| Compound | Symmetry | Functional | Result |
|---|---|---|---|
| Tl2MnUTe4 | P2/m | r2SCAN+rVV10 | Tl 6s PDOS per atom integrated over occupied states 1.9; occupied Tl 6s band center relative to the Fermi level -5.36 eV; Tl 6p PDOS per atom integrated over occupied states 1.1; Mn 3d PDOS per atom integrated over occupied states 5.4; occupied Mn 3d band center relative to the Fermi level -3.78 eV; U 6d PDOS per atom integrated over occupied states 2.5 |
| Ti2FePdPt2Al2 | P-4m2 | r²SCAN | Pt 5d PDOS per atom integrated over occupied states 8.9; occupied Pt 5d band center relative to the Fermi level -4.56 eV; Al 3p PDOS per atom integrated over occupied states 2.5; occupied Al 3p band center relative to the Fermi level -3.91 eV |
| Y3RhAg2In3 | P-62m | r²SCAN | Y 4d PDOS per atom integrated over occupied states 2.0; occupied Y 4d band center relative to the Fermi level -2.06 eV; Rh 4d PDOS per atom integrated over occupied states 8.4; occupied Rh 4d band center relative to the Fermi level -2.09 eV; Ag 4d PDOS per atom integrated over occupied states 9.7; occupied Ag 4d band center relative to the Fermi level -5.40 eV |
| Ba3As2S8 | P21/c, No. 14 | r2SCAN+rVV10 | Ba 5p PDOS per atom integrated over occupied states 6.0; occupied Ba 5p band centre relative to the VBM -12.02 eV; As 4s PDOS per atom integrated over occupied states 1.4; occupied As 4s band centre relative to the VBM -12.84 eV; As 4p PDOS per atom integrated over occupied states 2.8; S 3p PDOS per atom integrated over occupied states 4.8 |
| RbV2SbO8 | C2/m, No. 12 | r²SCAN | Sb 5p PDOS per atom integrated over occupied states 1.0; occupied Sb 5p band centre relative to the VBM -4.86 eV; O 2p PDOS per atom integrated over occupied states 4.9; occupied O 2p band centre relative to the VBM -1.99 eV |
| Li3SmSb2 | P-3m1, No. 164 | r²SCAN | Sm 5d PDOS per atom integrated over occupied states 2.0; Sb 5s PDOS per atom integrated over occupied states 1.6; occupied Sb 5s band center relative to the Fermi level -9.36 eV; Sb 5p PDOS per atom integrated over occupied states 4.4; occupied Sb 5p band center relative to the Fermi level -2.50 eV |
| Cs3CdI5 | Pnma, No. 62 | r2SCAN+rVV10 | Cs 5p PDOS per atom integrated over occupied states 6.0; occupied Cs 5p band centre relative to the VBM -7.34 eV; Cd 4d PDOS per atom integrated over occupied states 10; occupied Cd 4d band centre relative to the VBM -7.80 eV; I 5p PDOS per atom integrated over occupied states 5.7; occupied I 5p band centre relative to the VBM -1.06 eV |
| Ti2Ru3Ge | Cmmm, No. 65 | r²SCAN | Ti 3d PDOS per atom integrated over occupied states 2.7; occupied Ti 3d band center relative to the Fermi level -2.97 eV; Ru 4d PDOS per atom integrated over occupied states 7.4; occupied Ru 4d band center relative to the Fermi level -3.11 eV; Ge 4s PDOS per atom integrated over occupied states 1.3; occupied Ge 4s band center relative to the Fermi level -10.26 eV |
| LaRh4In | F-43m, No. 216 | r²SCAN | In 5s PDOS per atom integrated over occupied states 1.1; occupied In 5s band center relative to the Fermi level -5.74 eV; In 5p PDOS per atom integrated over occupied states 1.8; occupied In 5p band center relative to the Fermi level -3.09 eV |
| ZrCo2Ni | Cmcm, No. 63 | r²SCAN | Zr 4d PDOS per atom integrated over occupied states 3.3; occupied Zr 4d band center relative to the Fermi level -2.72 eV; Co 3d PDOS per atom integrated over occupied states 7.8; occupied Co 3d band center relative to the Fermi level -2.28 eV; Ni 3d PDOS per atom integrated over occupied states 8.8; occupied Ni 3d band center relative to the Fermi level -2.10 eV |
| C16H21BrO | P21, No. 4 | r2SCAN+rVV10 | C 2p PDOS per atom integrated over occupied states 2.9; occupied C 2p band centre relative to the VBM -4.99 eV; H 1s PDOS per atom integrated over occupied states 0.7; occupied H 1s band centre relative to the VBM -5.51 eV; O 2p PDOS per atom integrated over occupied states 4.1; occupied O 2p band centre relative to the VBM -4.87 eV |
| ScRhSb | Pnma, No. 62 | r²SCAN | Sb 5p PDOS per atom integrated over occupied states 3.6; occupied Sb 5p band center relative to the Fermi level -3.96 eV |
| EuCd2P2 | P-3m1 | r²SCAN | Eu 5d PDOS per atom integrated over occupied states 1.6; Eu 4f PDOS per atom integrated over occupied states 6.9; occupied Eu 4f band center relative to the Fermi level -0.42 eV; Cd 4d PDOS per atom integrated over occupied states 10; occupied Cd 4d band center relative to the Fermi level -9.98 eV; P 3p PDOS per atom integrated over occupied states 4.4 |
| C3H4N4Na2O7 | C2/c, No. 15 | r2SCAN+rVV10 | H 1s PDOS per atom integrated over occupied states 0.4; occupied H 1s band centre relative to the VBM -7.15 eV |
| YScCu2Ge2 | P-3m1, No. 164 | r²SCAN | Ge 4s PDOS per atom integrated over occupied states 1.4; occupied Ge 4s band center relative to the Fermi level -9.22 eV; Ge 4p PDOS per atom integrated over occupied states 3.5; occupied Ge 4p band center relative to the Fermi level -2.99 eV |
| AgPb2MnCl8 | P2/m | r2SCAN+U+rVV10 | Ag 4d PDOS per atom integrated over occupied states 9.7; occupied Ag 4d band center relative to the Fermi level -2.62 eV; Pb 6s PDOS per atom integrated over occupied states 1.9; occupied Pb 6s band center relative to the Fermi level -6.38 eV; Pb 6p PDOS per atom integrated over occupied states 1.3; Mn 3d PDOS per atom integrated over occupied states 5.1 |
| Rb2BeSiTe4 | Fddd, No. 70 | r2SCAN+rVV10 | Rb 4p PDOS per atom integrated over occupied states 6.0; occupied Rb 4p band centre relative to the VBM -11.52 eV; Si 3p PDOS per atom integrated over occupied states 2.4; Te 5s PDOS per atom integrated over occupied states 1.7; occupied Te 5s band centre relative to the VBM -10.46 eV; Te 5p PDOS per atom integrated over occupied states 4.5 |
| CaAg8Zn2 | C2/m, No. 12 | r²SCAN | Ag 4d PDOS per atom integrated over occupied states 9.9; occupied Ag 4d band center relative to the Fermi level -5.04 eV; Zn 3d PDOS per atom integrated over occupied states 10; occupied Zn 3d band center relative to the Fermi level -7.71 eV |
| Ge3Te4 | C2/m, No. 12 | r2SCAN+rVV10 | Ge 4s PDOS per atom integrated over occupied states 1.7; occupied Ge 4s band center relative to the Fermi level -7.78 eV; Ge 4p PDOS per atom integrated over occupied states 2.3; Te 5s PDOS per atom integrated over occupied states 1.8; occupied Te 5s band center relative to the Fermi level -11.10 eV; Te 5p PDOS per atom integrated over occupied states 4.1 |
| LaCoSb | Cmcm, No. 63 | r²SCAN | Sb 5s PDOS per atom integrated over occupied states 1.5; occupied Sb 5s band center relative to the Fermi level -9.83 eV; Sb 5p PDOS per atom integrated over occupied states 3.8; occupied Sb 5p band center relative to the Fermi level -3.11 eV |
| TaNb5W6 | Immm | r²SCAN | Ta 5d PDOS per atom integrated over occupied states 4.0; occupied Ta 5d band center relative to the Fermi level -2.12 eV; Nb 4d PDOS per atom integrated over occupied states 4.3; occupied Nb 4d band center relative to the Fermi level -2.12 eV; W 5d PDOS per atom integrated over occupied states 4.9; occupied W 5d band center relative to the Fermi level -1.99 eV |
| BaRhPdAl5 | Imm2 | r²SCAN | Al 3p PDOS per atom integrated over occupied states 2.2; occupied Al 3p band center relative to the Fermi level -3.03 eV |
| Ag2Au4Zn | Cmmm, No. 65 | r²SCAN | Ag 4d PDOS per atom integrated over occupied states 9.9; occupied Ag 4d band center relative to the Fermi level -4.57 eV; Au 5d PDOS per atom integrated over occupied states 9.8; occupied Au 5d band center relative to the Fermi level -4.56 eV; Zn 3d PDOS per atom integrated over occupied states 10; occupied Zn 3d band center relative to the Fermi level -7.94 eV |
| Co2RhSe6 | C2/m | r²SCAN | Co 3d PDOS per atom integrated over occupied states 7.8; occupied Co 3d band center relative to the Fermi level -2.13 eV; Rh 4d PDOS per atom integrated over occupied states 8.0; occupied Rh 4d band center relative to the Fermi level -3.46 eV; Se 4p PDOS per atom integrated over occupied states 4.3; occupied Se 4p band center relative to the Fermi level -4.22 eV |
| Cr4N | I41md, No. 109 | r²SCAN | Cr 3d PDOS per atom integrated over occupied states 4.9; occupied Cr 3d band center relative to the Fermi level -2.18 eV; N 2p PDOS per atom integrated over occupied states 4.2; occupied N 2p band center relative to the Fermi level -6.19 eV |
| YAuSi | P63/mmc, No. 194 | r²SCAN | Y 4d PDOS per atom integrated over occupied states 2.0; occupied Y 4d band center relative to the Fermi level -2.81 eV; Au 5d PDOS per atom integrated over occupied states 9.5; occupied Au 5d band center relative to the Fermi level -5.72 eV; Si 3p PDOS per atom integrated over occupied states 3.4; occupied Si 3p band center relative to the Fermi level -2.98 eV |
| Cs4PuO5 | I4, No. 79 | r2SCAN+U | Cs 5p PDOS per atom integrated over occupied states 5.9; occupied Cs 5p band centre relative to the VBM -8.12 eV; Pu 6d PDOS per atom integrated over occupied states 1.7; occupied Pu 6d band centre relative to the VBM -2.90 eV; Pu 5f PDOS per atom integrated over occupied states 4.7; occupied Pu 5f band centre relative to the VBM -1.87 eV |
| HfCoGe2 | P4/nmm, No. 129 | r²SCAN | Ge 4p PDOS per atom integrated over occupied states 2.9; occupied Ge 4p band center relative to the Fermi level -3.59 eV |
| Bi2Cu2InO4S2 | I4/mmm, No. 139 | r2SCAN+rVV10 | S 3p PDOS per atom integrated over occupied states 4.9; occupied S 3p band center relative to the Fermi level -3.53 eV |
| C8H8Cl2N4Zn | Ccce, No. 68 | r2SCAN+rVV10 | Zn 3d PDOS per atom integrated over occupied states 10; occupied Zn 3d band centre relative to the VBM -4.49 eV; C 2p PDOS per atom integrated over occupied states 2.8; occupied C 2p band centre relative to the VBM -5.65 eV; N 2p PDOS per atom integrated over occupied states 3.6; occupied N 2p band centre relative to the VBM -5.00 eV |
| Ni2Pt | C2/m, No. 12 | r²SCAN | Ni 3d PDOS per atom integrated over occupied states 8.8; occupied Ni 3d band center relative to the Fermi level -2.19 eV; Pt 5d PDOS per atom integrated over occupied states 9.0; occupied Pt 5d band center relative to the Fermi level -3.87 eV |
| C10H7BF2N2O2 | P-1 | r2SCAN+rVV10 | C 2p PDOS per atom integrated over occupied states 2.6; occupied C 2p band centre relative to the VBM -5.21 eV; H 1s PDOS per atom integrated over occupied states 0.7; occupied H 1s band centre relative to the VBM -6.30 eV; B 2p PDOS per atom integrated over occupied states 1.0; occupied B 2p band centre relative to the VBM -7.30 eV |